CuNiSbS3 in P212121 by r2SCAN → distance to the next valence band 0.00 eV
Sn3(AsO4)F3 in R3 by r2SCAN → distance to the next valence band 0.00 eV
ScTaCo2Sb2 in Pmn21 by r2SCAN → distance to the next valence band 0.15 eV
ReCl3 in R-3m by r2SCAN+rVV10 → distance to the next valence band 0.00 eV
ordered GeTe0.75S0.25 in P2/c by r2SCAN+rVV10 → distance to the next valence band 0.08 eV
LiCaOCl in P63mc by r2SCAN → distance to the next valence band 0.00 eV
beta-BaMo2TeO9 by r2SCAN → distance to the next valence band 0.03 eV
Mg2CdTe3 in Cc by r2SCAN+rVV10 → distance to the next valence band 0.00 eV